First-principles data

r²SCAN50 predicts that a P_{S} center (site 3 of 3) in ordered In0.875Ga0.125Se0.625S0.375 [P3m1] (on 1 of 12 sublattice sites) has a calculated gap between filled and empty levels of 2.163 eV, a net spin moment of the cell of 1 μB and a largest spin moment on one atom of 0.446 μB.
GAM predicts that a Fe_{Ti} center (6-fold site) in Ti4AlN3 MAX phase (12.5% Fe doping) has a calculated gap between filled and empty levels of 0.000 eV.
DD-r²SCANH predicts that In substituting for Mg in LiNbO3-type MgTiO3 [R3c] (1 in 8) has a calculated gap between filled and empty levels of 0.000 eV, a net spin moment of the cell of 1 μB and a largest spin moment on one atom of 0.159 μB.
LDA predicts that a Te_{Cl} center (site 2 of 2) in nickel chloride (NiCl2) [P63mc] (on 1 of 16 sublattice sites) (remark: doubtful: the moment doesn't fit the electron count, so bands are partly filled on this k-mesh) has a calculated gap between filled and empty levels of 0.000 eV.
HSE12s gives Au substituting for Sb (3-fold site) in Sb2AsS2 [C2/m] (1 in 12) a calculated gap between filled and empty levels of 0.276 eV.
r²SCAN predicts that a neutral Sb vacancy (site 1 of 4) in Ga2AlSb3 [Pmm2] (24-atom cell) has a calculated gap between filled and empty levels of 0.000 eV.
r²SCAN gives a neutral Si vacancy (site 2 of 8) in SnGeSi8 [P1] (30-atom cell) a calculated gap between filled and empty levels of 0.000 eV.
r²SCAN gives a Sb_{Zn} center in orthorhombic zinc silicon nitride [Pna21] (on 1 of 8 sublattice sites) a calculated gap between filled and empty levels of 0.827 eV.
HSE06 predicts that a neutral V_{Ga} center (4-fold site) in Cs2Ga3 [Fmmm] (supercell size: 30 atoms) has a calculated gap between filled and empty levels of 0.000 eV.
rev-vdW-DF2 predicts that an Al_{Sn} center (next to 2 Ge and 2 Si) in Sn2GeSi9 [P1] (on 1 of 4 sublattice sites) has a calculated gap between filled and empty levels of 0.000 eV.
HSE06 predicts that a Si_{In} center (site 2 of 3) in In3Al3P5As [P1] (on 1 of 6 sublattice sites) has a calculated gap between filled and empty levels of 0.000 eV.
optB88-vdW predicts that Ga substituting for Ge (5-fold site) in GeTe [P4/m] (1 in 16) has a calculated gap between filled and empty levels of 0.000 eV.
r²SCAN gives a neutral Cl_{N} center in RbNiC2N2Cl [I4/mmm] (supercell size: 28 atoms) a calculated gap between filled and empty levels of 0.189 eV.
r²SCAN+rVV10 gives Si substituting for Ga (site 2 of 4) in δ-GaSe [P63mc] (1 in 24) a calculated gap between filled and empty levels of 0.000 eV.
r²SCAN+D3(BJ) gives Se substituting for O in antiperovskite Ca3SnO [Pm-3m] (1 in 7) a calculated gap between filled and empty levels of 0.101 eV.
r²SCAN gives ordered Cd4.5Zn6.5AlO12 [P31m] (middle one of the dopant pairs) (remark: doubtful: the moment doesn't fit the electron count, so bands are partly filled on this k-mesh) a calculated gap between filled and empty levels of 0.000 eV.
PBEsol gives Cr substituting for Si in Cu2ZnSiSe4 [Pmn21] (1 in 4) a calculated gap between filled and empty levels of 0.169 eV.
SOGGA11 gives a Nb_{Ge} center in stannite-type copper zinc germanium sulfide (on 1 of 5 sublattice sites) a calculated gap between filled and empty levels of 0.000 eV.
r²SCAN predicts that a neutral Nb_{Al} center in aluminum niobate (AlNbO4) [C2/c] (supercell size: 24 atoms) has a calculated gap between filled and empty levels of 0.000 eV.
HSE06 gives an In_{Hg} center in Mg2Cd3HgTe6 [P3m1] (on 1 of 4 sublattice sites) a calculated gap between filled and empty levels of 0.000 eV.
HISS gives a neutral H_{i} center in Li4NpO5 [I4/m] (supercell size: 30 atoms) a calculated gap between filled and empty levels of 3.561 eV, a net spin moment of the cell of 4 μB and a largest spin moment on one atom of 1.697 μB.
SOGGA11 gives a neutral V_{P} center (site 3 of 4) in ordered GaP0.8Sb0.2 [Cm] (supercell size: 30 atoms) a calculated gap between filled and empty levels of 0.000 eV.
PBEsol gives a neutral V_{P} center (site 1 of 6) in In7P6Sb [P1] (supercell size: 28 atoms) a calculated gap between filled and empty levels of 0.000 eV.
TASK predicts that K6CuSi2O8 [P-1] has a calculated gap between filled and empty levels of 1.380 eV.
CAM-B3LYP gives a Hf_{Li} center (site 2 of 2) in hexagonal lithium peroxide [P63/mmc] (on 1 of 16 sublattice sites) a calculated gap between filled and empty levels of 4.810 eV, a net spin moment of the cell of 3 μB and a largest spin moment on one atom of 0.438 μB.
LDA predicts that a neutral Sb vacancy (site 2 of 3) in Ga6PAs2Sb3 [Cm] (36-atom cell) has a calculated gap between filled and empty levels of 0.000 eV.
HSE06 gives a neutral As vacancy (site 3 of 4) in Ga8As5Sb3 [Pmm2] (32-atom cell) a calculated gap between filled and empty levels of 0.000 eV.
AM05 predicts that a Ca_{Nb} center in Nb3Al2C [P4132] (on 1 of 12 sublattice sites) has a calculated gap between filled and empty levels of 0.000 eV.
PBEsol gives Ge substituting for As (site 2 of 3) in Ga8PAs5Sb2 [Pmm2] (1 in 10) a calculated gap between filled and empty levels of 0.000 eV.
LDA gives a neutral V_{P} center (site 1 of 4) in In2GaBP4 [Pm] (supercell size: 32 atoms) a calculated gap between filled and empty levels of 0.000 eV.
r²SCAN gives Br substituting for Te in CdHg2Se2Te [Cm] (1 in 6) a calculated gap between filled and empty levels of 0.000 eV.
PBEsol gives a neutral V_{Ga} center (site 1 of 3) in GaBAs2 [P3m1] (supercell size: 48 atoms) a calculated gap between filled and empty levels of 0.000 eV.